First-principles data

Task: estimate the PBEsol result for the (11-20) surface of HfZrTiN3 [P3m1] (9.4 Å film).
Answer: density of states within about 0.2 eV of the Fermi level 0.357 states/eV per atom